Relaxed structures from a DFT study of Hf on Al's site near the interface of amorphous HfO2 on amorphous Al2O3

They can include metastable forms and reference structures, such as a clean host or a free molecule. Learned potentials proposed many of the starting structures, and made any amorphous part.

A periodic cell (Al51Hf41O158, charge +1), relaxed in HSE06:
250
Lattice="11 0 0 0 11 0 0 0 23.3476" pbc="T T T"
Al 3.299 7.163 0.021
O 0.762 4.522 0.154
Hf 0.05 6.553 0.227
Hf 4.707 2.31 0.433
Hf 1.192 9.493 0.357
O 9.687 3.075 0.521
O 3.751 5.46 0.535
O 2.421 0.166 0.559
O 7.138 7.293 0.595
Hf 8.187 1.836 0.816
Hf 4.532 9.996 0.972
Hf 8.097 8.952 1.12
O 1.75 7.589 1.163
O 10.085 8.234 1.163
O 4.423 7.83 1.327
O 8.599 10.978 1.502
O 7.475 5.012 1.571
O 0.997 1.933 1.69
Hf 5.35 5.818 1.839
O 6.326 9.827 1.821
O 5.079 3.761 1.944
O 4.417 1.17 2.01
O 10.203 5.66 2.025
Hf 0.086 3.771 2.135
O 0.927 9.793 2.389
O 7.084 1.764 2.626
O 3.474 9.939 2.66
Hf 2.362 0.712 2.755
O 1.658 4.385 3.034
Hf 2.91 8.003 3.049
Hf 10.699 8.248 3.157
O 8.45 9.008 3.189
Hf 8.431 5.251 3.305
O 3.923 6.285 3.321
Hf 7.379 10.885 3.381
O 9.545 3.479 3.517
O 6.608 6.453 3.507
Hf 5.282 2.625 3.64
O 1.229 7.113 3.7
O 3.472 1.819 4.13
O 9.425 6.927 4.21
O 7.087 3.954 4.329
O 1.254 0.826 4.439
O 8.982 0.539 4.47
O 4.493 4.224 4.569
Hf 2.579 5.175 4.578
Hf 7.476 7.913 4.746
O 6.402 9.729 4.78
Hf 8.4 2.484 5.009
O 3.212 8.491 4.95
O 10.778 9.092 4.985
O 6.465 1.519 5.101
Hf 10.766 0.054 5.462
O 1.887 3.517 5.564
Hf 5.699 5.541 5.577
O 7.737 6.017 5.763
O 5.762 7.559 5.862
O 4.151 0.205 6.04
Hf 4.624 9.238 6.023
Hf 2.617 1.613 6.067
O 1.297 6.039 6.063
Hf 10.478 7.155 6.136
O 10.278 2.039 6.178
O 10.03 5.066 6.152
O 8.598 8.524 6.281
O 3.793 5.832 6.432
O 1.402 10.995 6.818
O 4.314 2.738 6.88
O 8.103 3.125 6.884
Hf 0.632 4.118 7.004
Hf 5.654 1.175 7.099
Hf 8.363 5.052 7.448
O 0.859 8.163 7.372
O 9.896 10.583 7.411
O 7.735 0.766 7.459
O 6.238 4.953 7.466
Hf 2.55 6.915 7.641
Hf 7.91 9.789 7.595
O 5.865 10.095 7.677
O 1.58 2.42 7.824
O 3.675 8.676 7.846
O 9.54 6.812 7.95
Hf 9.414 1.744 8.051
Hf 0.668 9.941 8.348
O 10.039 3.789 8.416
O 1.461 5.33 8.424
Hf 4.806 3.943 8.48
O 3.808 0.781 8.611
O 5.942 2.254 8.811
O 4.046 5.859 9.185
O 10.985 0.782 9.373
O 8.384 9.204 9.395
Hf 4.28 9.976 9.395
Hf 2.194 1.648 9.602
O 8.171 5.368 9.586
O 3.194 3.49 9.676
O 2.12 10.343 9.745
Hf 9.528 7.394 9.871
O 8.886 2.137 9.995
O 2.278 7.307 9.952
O 5.766 8.473 9.971
O 0.017 8.689 9.957
Hf 2.199 5.196 10.285
O 5.879 10.952 10.41
O 0.845 3.69 10.516
O 5.705 3.958 10.462
Hf 9.721 3.964 10.467
Hf 4.405 7.169 10.714
Hf 5.621 1.91 10.847
Al 6.968 5.018 10.867
O 10.569 5.979 10.94
Hf 7.197 9.541 11.085
O 3.744 1.482 11.228
O 3.644 9.006 11.225
Hf 10.185 0.819 11.313
Hf 1.557 8.944 11.398
O 8.407 7.791 11.506
O 1.295 1.407 11.587
O 6.131 6.382 11.618
O 8.254 0.183 11.765
O 8.246 4.413 11.896
O 3.276 5.962 11.979
O 10.206 2.734 12.099
O 10.977 10.106 12.123
Al 0.943 3.115 12.218
Al 2.783 1.192 12.721
O 6.457 2.01 12.686
Al 10.893 6.196 12.704
O 1.169 7.43 12.78
O 0.825 4.744 13.011
O 6.732 8.984 13.008
Hf 7.382 6.958 13.087
O 2.121 10.458 13.191
Al 8.073 1.237 13.312
O 2.278 2.844 13.372
O 9.301 6.095 13.531
O 9.828 0.76 13.632
Al 2.822 6.599 13.617
O 4.226 0.649 13.703
Al 8.463 4.413 13.723
O 6.86 5.078 13.918
Al 0.337 10.698 13.881
O 3.477 8.229 14.055
Al 5.629 1.522 14.248
O 8.579 2.764 14.245
Al 3.53 10.037 14.29
O 7.01 0.383 14.496
O 4.479 5.999 14.463
Al 1.553 4.067 14.67
Al 6.805 9.615 14.718
O 0.828 1.223 14.897
Al 10.198 2.13 14.893
O 6.692 7.486 14.995
Al 5.57 4.775 15.06
O 2.029 5.81 15.054
O 5.369 2.996 15.224
Al 4.802 7.644 15.153
O 10.817 9.68 15.214
O 10.797 3.854 15.259
O 5.114 9.533 15.329
O 8.246 9.205 15.675
O 2.945 10.76 15.789
O 2.396 3.175 15.991
O 8.433 5.378 15.971
Al 2.162 1.335 16.054
Al 8.222 7.358 16.12
O 9.591 1.246 16.299
O 10.009 7.165 16.261
Al 10.22 5.227 16.439
Al 9.326 10.452 16.368
Al 0.087 8.524 16.515
Al 2.262 6.263 16.811
O 4.282 7.409 16.805
O 5.215 0.9 16.861
O 5.869 4.915 16.89
Al 5.516 2.561 17.019
Al 4.34 10.4 16.955
O 1.637 7.942 17.151
O 0.728 5.502 17.32
O 7.263 2.888 17.355
Al 7.649 4.681 17.385
Al 8.498 1.677 17.582
O 7.33 7.288 17.647
O 10.385 9.773 17.639
O 8.018 10.997 17.655
O 2.48 1.546 17.76
Al 2.567 3.383 17.779
O 3.191 5.188 17.887
Al 5.592 7.743 17.924
O 9.648 4.368 17.979
O 5.564 9.495 18.043
O 3.014 10.103 18.22
O 4.428 3.189 18.372
Al 4.897 5.028 18.44
Al 2.157 8.684 18.676
Al 6.971 10.234 18.797
O 1.213 3.554 18.953
Al 0.193 5.034 19.011
O 9.126 2.067 19.148
O 7.66 5.147 19.108
O 5.305 6.615 19.222
Al 2.692 0.526 19.272
Al 10.725 10.409 19.256
Al 8.014 6.981 19.362
O 0.879 0.661 19.597
Al 8.866 3.855 19.609
O 9.729 6.919 19.561
O 7.66 8.865 19.633
O 0.71 9.011 19.663
O 1.141 6.274 19.931
O 3.074 7.95 19.957
O 6.716 0.462 20.115
Al 1.035 2.34 20.221
O 2.789 2.019 20.286
O 5.385 4.446 20.25
Al 4.011 3.237 20.379
O 9.467 10.8 20.401
Al 0.041 7.579 20.451
Al 8.287 1.305 20.557
O 10.324 4.224 20.561
O 3.793 10.667 20.565
Al 2.701 6.329 20.775
O 7.891 3.075 20.907
Al 5.702 6.09 21.008
O 3.017 4.556 21.121
O 7.258 6.964 21.077
Al 3.976 8.916 21.169
Al 5.295 0.332 21.273
Al 7.236 8.699 21.324
O 5.09 2.27 21.428
O 5.659 9.391 21.597
Al 6.413 3.5 21.655
O 4.317 6.986 21.736
O 0.507 2.418 21.93
Al 9.561 10.635 22.144
O 0.091 8.103 22.169
O 8.494 1.013 22.325
Al 10.388 3.868 22.361
O 6.355 5.097 22.44
O 1.936 6.35 22.415
O 8.414 9.324 22.476
O 9.442 5.538 22.727
O 3.109 8.98 22.797
Al 2.515 4.574 22.892
O 0.086 10.957 22.914
O 5.176 0.419 23.047
O 2.836 2.814 23.236
Al 1.362 1.559 23.301
O 6.645 2.726 23.309
Al 7.767 5.761 23.301

A periodic cell (Al51Hf41O158, net moment 1 μB), relaxed in HSE06:
250
Lattice="11 0 0 0 11 0 0 0 23.3476" pbc="T T T"
Al 3.303 7.162 0.02
O 0.763 4.522 0.156
Hf 0.052 6.553 0.229
Hf 4.707 2.306 0.429
Hf 1.188 9.495 0.358
O 9.686 3.077 0.526
O 3.755 5.458 0.531
O 2.419 0.169 0.553
O 7.135 7.279 0.612
Hf 8.183 1.837 0.813
Hf 4.53 9.996 0.97
Hf 8.094 8.946 1.117
O 1.746 7.59 1.167
O 10.082 8.23 1.157
O 4.425 7.828 1.325
O 8.595 10.974 1.486
O 7.485 4.996 1.585
O 1 1.938 1.69
Hf 5.36 5.813 1.838
O 6.324 9.821 1.814
O 5.08 3.753 1.941
O 4.423 1.154 2
O 10.212 5.661 2.028
Hf 0.091 3.776 2.141
O 0.914 9.8 2.38
O 7.085 1.758 2.614
O 3.465 9.932 2.656
Hf 2.369 0.714 2.751
O 1.66 4.389 3.045
Hf 2.916 7.991 3.052
Hf 10.699 8.239 3.15
O 8.453 9.003 3.181
Hf 8.433 5.245 3.333
O 3.924 6.272 3.307
Hf 7.375 10.877 3.381
O 9.552 3.474 3.52
O 6.609 6.445 3.5
Hf 5.297 2.621 3.64
O 1.231 7.113 3.705
O 3.483 1.822 4.118
O 9.439 6.928 4.202
O 7.087 3.927 4.326
O 8.996 0.509 4.443
O 1.274 0.814 4.432
O 4.513 4.228 4.563
Hf 2.604 5.16 4.585
Hf 7.495 7.902 4.742
O 6.401 9.703 4.76
O 3.247 8.449 4.948
Hf 8.418 2.45 4.997
O 10.801 9.075 4.984
O 6.481 1.482 5.074
Hf 10.786 0.043 5.457
O 1.908 3.51 5.558
Hf 5.735 5.518 5.591
O 7.779 5.975 5.707
O 5.791 7.531 5.874
O 4.157 0.182 6.019
Hf 4.648 9.223 6.025
Hf 2.636 1.602 6.068
O 10.287 2.002 6.136
O 10.106 5.087 6.141
O 1.38 6.049 6.08
Hf 10.549 7.166 6.14
O 8.611 8.518 6.268
O 3.854 5.749 6.523
O 4.331 2.719 6.846
O 1.415 10.983 6.811
O 8.152 3.125 6.855
Hf 0.697 4.142 7.029
Hf 5.66 1.153 7.098
O 7.759 0.765 7.422
Hf 8.431 5.044 7.417
O 0.913 8.152 7.384
O 9.919 10.571 7.4
O 6.309 4.941 7.466
Hf 7.933 9.789 7.584
Hf 2.62 6.904 7.702
O 5.895 10.077 7.652
O 1.603 2.413 7.811
O 3.702 8.678 7.84
O 9.57 6.832 7.932
Hf 9.449 1.732 8.028
O 10.098 3.769 8.381
Hf 4.812 3.971 8.444
Hf 0.687 9.925 8.354
O 1.478 5.352 8.456
O 3.825 0.758 8.596
O 5.95 2.251 8.765
O 4.073 5.838 9.256
O 0.011 0.78 9.355
O 8.402 9.227 9.386
Hf 4.28 9.952 9.424
O 8.253 5.324 9.526
Hf 2.216 1.631 9.597
O 3.236 3.447 9.65
O 2.127 10.334 9.738
Hf 9.517 7.389 9.879
O 8.923 2.138 9.95
O 2.319 7.32 10.007
O 5.752 8.512 10.021
O 0.019 8.678 9.956
Hf 2.306 5.198 10.302
O 5.724 3.922 10.403
Hf 9.783 3.961 10.443
O 5.902 10.971 10.363
O 0.904 3.714 10.529
Hf 5.608 1.91 10.806
Al 7.032 4.938 10.759
Hf 4.461 7.229 10.918
O 10.53 5.977 10.953
Hf 7.224 9.58 11.083
O 3.743 1.453 11.221
Hf 10.198 0.823 11.294
O 3.63 9.081 11.289
O 6.236 6.303 11.408
Hf 1.549 8.929 11.418
O 8.365 7.803 11.479
O 1.309 1.404 11.575
O 8.259 0.242 11.74
O 8.253 4.312 11.826
O 3.226 5.908 12.042
O 10.232 2.718 12.067
O 10.97 10.113 12.123
Al 0.959 3.12 12.219
Al 2.778 1.185 12.719
O 6.441 2.022 12.653
Al 10.842 6.18 12.722
O 1.125 7.422 12.786
O 0.765 4.719 13.05
Hf 7.198 7.005 13.019
O 6.85 9.104 13.029
O 2.096 10.477 13.224
Al 8.07 1.263 13.298
O 2.28 2.841 13.378
O 9.232 6.069 13.5
O 9.815 0.774 13.636
Al 8.398 4.431 13.633
O 4.221 0.65 13.7
Al 2.786 6.597 13.657
O 6.789 5.074 13.875
Al 0.317 10.715 13.887
O 3.374 8.235 14.149
Al 5.621 1.549 14.196
O 8.574 2.799 14.212
Al 3.51 10.044 14.311
O 7.002 0.438 14.514
O 4.403 5.965 14.539
Al 1.516 4.069 14.681
Al 6.803 9.659 14.733
O 0.805 1.241 14.913
Al 10.174 2.151 14.895
O 6.655 7.497 15.003
Al 5.542 4.763 15.065
O 1.957 5.814 15.071
Al 4.783 7.642 15.134
O 5.357 2.97 15.248
O 10.793 9.698 15.221
O 10.786 3.845 15.312
O 5.102 9.558 15.323
O 8.219 9.222 15.708
O 2.957 10.806 15.806
O 2.389 3.192 15.998
O 8.397 5.395 15.99
Al 2.142 1.358 16.061
Al 8.191 7.352 16.09
O 9.986 7.173 16.242
O 9.563 1.261 16.295
Al 10.19 5.234 16.438
Al 9.311 10.464 16.375
Al 0.062 8.529 16.508
Al 2.227 6.274 16.811
O 4.267 7.428 16.804
O 5.842 4.908 16.901
O 5.216 0.89 17.03
Al 5.505 2.556 17.049
Al 4.333 10.4 16.975
O 1.611 7.952 17.156
O 0.692 5.523 17.339
O 7.248 2.902 17.383
Al 7.622 4.699 17.399
Al 8.487 1.692 17.589
O 7.32 7.283 17.645
O 10.374 9.781 17.643
O 8.015 0.013 17.671
O 2.444 1.566 17.77
Al 2.539 3.401 17.785
O 3.159 5.206 17.893
Al 5.583 7.734 17.91
O 9.626 4.375 17.991
O 5.548 9.479 18.056
O 2.992 10.109 18.226
O 4.395 3.209 18.391
Al 4.864 5.04 18.437
Al 2.14 8.688 18.676
Al 6.947 10.247 18.786
O 1.192 3.569 18.967
Al 0.165 5.05 19.019
O 7.646 5.158 19.126
O 9.129 2.069 19.155
O 5.285 6.616 19.221
Al 2.68 0.536 19.27
Al 10.712 10.413 19.257
Al 8.008 6.993 19.353
O 0.867 0.663 19.607
Al 8.85 3.859 19.612
O 9.723 6.918 19.564
O 7.662 8.882 19.621
O 0.696 9.016 19.67
O 1.127 6.275 19.947
O 3.056 7.955 19.962
O 6.709 0.462 20.123
Al 1.022 2.344 20.222
O 2.775 2.022 20.294
O 5.377 4.45 20.262
Al 4 3.24 20.372
O 9.461 10.802 20.408
Al 0.032 7.585 20.455
Al 8.281 1.304 20.555
O 10.303 4.228 20.572
O 3.782 10.671 20.567
Al 2.693 6.332 20.775
O 7.872 3.07 20.9
Al 5.703 6.096 21.002
O 3.007 4.558 21.12
O 7.247 6.982 21.066
Al 3.968 8.919 21.165
Al 5.285 0.335 21.269
Al 7.231 8.715 21.307
O 5.077 2.273 21.429
Al 6.4 3.507 21.65
O 5.65 9.393 21.591
O 4.313 6.987 21.734
O 0.501 2.422 21.934
Al 9.554 10.637 22.149
O 0.089 8.105 22.173
O 8.492 1.019 22.324
Al 10.384 3.87 22.366
O 6.365 5.104 22.44
O 1.936 6.352 22.422
O 8.406 9.324 22.473
O 9.442 5.54 22.735
O 3.108 8.979 22.799
Al 2.516 4.575 22.891
O 0.082 10.959 22.916
O 5.178 0.417 23.043
O 2.835 2.815 23.238
Al 1.36 1.563 23.301
O 6.642 2.728 23.303
Al 7.772 5.749 23.321

A periodic cell (Al51Hf41O158, net moment 1 μB), relaxed in HSE06:
250
Lattice="11 0 0 0 11 0 0 0 23.3476" pbc="T T T"
Al 3.308 7.172 0.016
O 0.767 4.529 0.154
Hf 0.045 6.56 0.246
Hf 1.191 9.517 0.342
Hf 4.696 2.293 0.441
O 2.413 0.181 0.53
O 9.685 3.072 0.51
O 3.756 5.46 0.515
O 7.147 7.279 0.59
Hf 8.172 1.847 0.812
Hf 4.514 10.002 0.981
O 1.746 7.615 1.143
O 10.05 8.22 1.147
Hf 8.069 8.955 1.098
O 4.422 7.824 1.329
O 8.6 10.99 1.475
O 7.463 4.97 1.561
O 1.008 1.949 1.686
O 6.319 9.839 1.79
Hf 5.332 5.804 1.861
O 4.397 1.132 2
O 5.047 3.744 1.961
O 10.174 5.625 1.996
Hf 0.082 3.773 2.154
O 0.849 9.867 2.337
O 7.037 1.749 2.583
O 3.402 9.917 2.632
Hf 2.352 0.724 2.764
Hf 2.869 7.967 3.044
O 1.626 4.4 3.085
Hf 10.632 8.359 3.147
O 8.439 9.027 3.166
Hf 8.421 5.238 3.298
O 3.871 6.241 3.293
Hf 7.384 10.896 3.382
O 9.546 3.465 3.517
O 6.606 6.432 3.472
Hf 5.299 2.615 3.66
O 1.133 7.199 3.668
O 3.482 1.834 4.131
O 9.392 6.932 4.17
O 7.104 3.933 4.332
O 8.991 0.56 4.456
O 1.282 0.822 4.462
O 4.536 4.211 4.625
Hf 2.63 5.113 4.632
Hf 7.444 7.893 4.722
O 6.34 9.698 4.671
O 3.189 8.485 4.915
O 10.743 9.135 4.984
O 6.491 1.492 5.091
Hf 8.412 2.494 5.052
Hf 10.77 0.08 5.487
O 1.929 3.475 5.608
Hf 5.71 5.505 5.71
O 7.726 6.017 5.791
O 5.746 7.539 5.836
O 4.183 0.213 5.99
O 1.3 6.016 6.023
Hf 4.629 9.234 5.957
Hf 2.65 1.585 6.122
O 10.041 5.032 6.13
Hf 10.507 7.139 6.058
O 10.282 2.047 6.202
O 8.549 8.565 6.217
O 3.786 5.881 6.418
O 1.4 10.987 6.841
O 8.087 3.127 6.915
O 4.382 2.739 7.017
Hf 0.628 4.08 7.021
Hf 5.665 1.143 7.123
O 0.876 8.174 7.307
O 9.891 10.558 7.381
O 7.746 0.747 7.471
Hf 8.424 5.064 7.494
O 6.264 4.927 7.571
Hf 2.514 6.933 7.614
Hf 7.916 9.761 7.604
O 5.879 10.049 7.593
O 3.663 8.656 7.746
O 9.594 6.887 7.838
O 1.586 2.371 7.856
Hf 9.411 1.747 8.091
O 10.066 3.755 8.417
O 1.494 5.304 8.388
Hf 0.612 9.913 8.361
O 3.822 0.671 8.535
Hf 4.963 3.87 8.735
O 6.017 2.099 8.917
O 4.155 5.736 9.33
Hf 4.232 9.835 9.339
O 10.85 0.704 9.404
O 8.383 9.153 9.398
O 8.434 5.454 9.541
Hf 2.316 1.607 9.585
O 3.193 3.449 9.709
O 2.11 10.305 9.734
Hf 9.493 7.298 9.831
O 5.748 8.299 9.784
O 2.335 7.284 9.863
O 0.045 8.633 9.939
O 8.827 2.202 10
Hf 2.219 5.2 10.261
O 5.83 10.73 10.311
O 0.782 3.795 10.54
Hf 9.625 4.05 10.518
O 5.784 3.709 10.678
Hf 4.536 7.062 10.816
Hf 5.921 1.637 10.882
O 10.586 6.026 10.996
Hf 7.075 9.315 11.041
O 3.927 1.391 11.185
O 3.665 8.934 11.222
Hf 10.062 0.836 11.309
Hf 1.557 8.925 11.354
O 1.379 1.446 11.489
O 8.438 7.767 11.485
O 7.955 0.509 11.758
O 5.979 6.047 11.854
O 3.179 5.948 12.01
O 10.223 2.661 12.121
Al 6.523 4.314 12.14
O 8.291 4.408 12.084
O 10.957 10.152 12.099
Al 0.941 3.126 12.177
Al 2.841 1.218 12.622
Al 10.868 6.23 12.74
O 6.378 2.422 12.818
O 1.159 7.468 12.818
Hf 7.318 7.035 12.98
O 0.743 4.731 13.062
O 6.937 9.12 13.115
O 2.132 10.492 13.166
O 2.294 2.859 13.33
Al 8.066 1.389 13.375
O 9.281 6.218 13.604
Al 2.773 6.646 13.621
O 4.258 0.69 13.68
O 9.742 0.714 13.673
O 6.758 4.887 13.912
Al 0.318 10.701 13.852
Al 8.541 4.559 14.032
O 3.499 8.258 14.053
Al 5.558 1.675 14.265
O 8.621 2.824 14.325
Al 3.538 10.073 14.26
O 6.941 0.573 14.519
O 4.432 5.998 14.501
Al 1.536 4.087 14.636
Al 6.819 9.807 14.724
O 0.815 1.226 14.866
Al 10.21 2.134 14.9
O 6.683 7.373 14.984
O 1.986 5.84 15.056
Al 4.827 7.661 15.135
Al 5.503 4.807 15.168
O 10.808 9.683 15.216
O 10.801 3.864 15.293
O 5.147 9.564 15.318
O 5.255 3.023 15.367
O 8.198 9.274 15.698
O 2.984 10.806 15.77
O 8.448 5.23 15.861
Al 2.152 1.358 16.022
O 2.364 3.196 15.971
Al 8.181 7.446 16.051
O 9.632 1.268 16.333
O 9.942 7.157 16.272
Al 10.231 5.224 16.443
Al 9.346 10.48 16.373
Al 0.055 8.509 16.512
Al 2.25 6.28 16.8
O 4.277 7.446 16.787
O 5.893 4.986 16.934
O 5.239 0.855 17.041
Al 4.338 10.376 16.966
Al 5.505 2.515 17.115
O 1.615 7.952 17.145
O 0.713 5.537 17.339
O 7.248 2.902 17.383
Al 7.667 4.697 17.386
Al 8.51 1.707 17.587
O 7.356 7.252 17.609
O 10.371 9.761 17.643
O 8.027 0.031 17.652
O 2.466 1.567 17.733
Al 2.539 3.403 17.761
O 3.192 5.199 17.856
Al 5.607 7.719 17.897
O 9.609 4.404 17.966
O 5.569 9.461 18.039
O 2.99 10.108 18.201
O 4.406 3.208 18.392
Al 4.888 5.039 18.458
Al 2.141 8.689 18.672
Al 6.958 10.256 18.767
O 1.184 3.577 18.938
Al 0.172 5.076 19.029
O 7.654 5.162 19.118
Al 2.683 0.542 19.247
O 9.14 2.093 19.153
O 5.299 6.627 19.214
Al 8.037 6.991 19.34
Al 10.713 10.415 19.256
O 9.756 6.895 19.545
O 0.867 0.673 19.569
Al 8.851 3.873 19.621
O 7.697 8.884 19.58
O 0.7 9.02 19.667
O 1.152 6.29 19.936
O 3.07 7.963 19.95
O 6.714 0.473 20.097
Al 1.016 2.353 20.203
O 2.768 2.033 20.264
O 5.369 4.462 20.252
Al 3.994 3.246 20.377
O 9.462 10.819 20.4
Al 8.28 1.317 20.547
Al 0.045 7.586 20.462
O 3.782 10.683 20.54
O 10.313 4.241 20.559
Al 2.71 6.344 20.782
O 7.867 3.079 20.892
Al 5.72 6.108 20.998
O 7.263 6.998 21.035
O 3.002 4.564 21.111
Al 3.977 8.932 21.151
Al 5.286 0.341 21.253
Al 7.248 8.729 21.271
O 5.08 2.272 21.407
O 5.665 9.406 21.53
Al 6.396 3.507 21.651
O 4.323 6.992 21.723
O 0.504 2.434 21.917
Al 9.545 10.655 22.147
O 0.085 8.108 22.169
O 8.475 1.03 22.315
Al 10.391 3.881 22.368
O 6.385 5.112 22.41
O 1.939 6.362 22.415
O 8.4 9.339 22.453
O 9.445 5.542 22.718
O 3.127 8.99 22.785
Al 2.513 4.583 22.886
O 0.08 10.973 22.89
O 5.157 0.41 23.026
O 2.838 2.821 23.221
Al 1.359 1.575 23.293
O 6.62 2.731 23.297
Al 7.777 5.744 23.321
